Computed values

1. Fe3(AsO4)2(O2)4 (P1): DFT-HSE06 max. abs. magnetic moment per O atom (within atomic spheres) 0.56 Bohr magnetons